First-principles data

We ran HSE06+D3 on TlIn$_7$P$_8$S$_{32}$ (I$\bar{4}$, tetragonal) and found that its calculated band gap with spin-orbit coupling is 2.82 eV and its energy above competing phases is 14 meV/atom.